Computed values

an As vacancy near the interface of Al2O3 on cation-terminated In0.5Ga0.5As(001), 7.9 Å into the In0.5Ga0.5As from interface 2, the lower cation-terminated (001) face of In0.5Ga0.5As against Al2O3, at a site bonded to 2 Ga + 2 In
functional: TASK
remark: one site in one model; shallow levels aren't counted
equilibrium trap charge state with the Fermi level at E_v of In0.5Ga0.5As: 1 e
q (E_F at In0.5Ga0.5As CBM): -1 e